First-principles data

At the GGA-PBEsol level, Nb2TaN3 (P2_1/m, no. 11) shows a lattice parameter along the a axis of 5.431 angstrom, a unit cell dimension b of 3.059 angstrom, a lattice parameter c of 7.595 angstrom and a lattice parameter β (conventional cell) of 91.72 deg.

At the GGA-PBEsol level, AlVC2 (P63mc) shows a lattice parameter along the a axis of 3.292 angstrom, a lattice parameter c of 9.822 angstrom, a ρ of 3.673 g cm⁻³, a mean NN distance of 1.901 angstrom and a minimum atomic pair distance r_min of 1.834 angstrom.

At the GGA-PBEsol level, MoGeSi(110) (I4mm, no. 107) (9.2 Å thin film) shows a mean NN distance of 2.552 angstrom, a film thickness t from the outermost nuclear positions of 7.084 angstrom and a minimum atomic pair distance r_min of 2.500 angstrom.

At the HSE06@PBE level, Al2YN3(110) (Cmc2_1, no. 36) (10.0 Å thin film) shows a VBM depth below vacuum of 4.57 eV.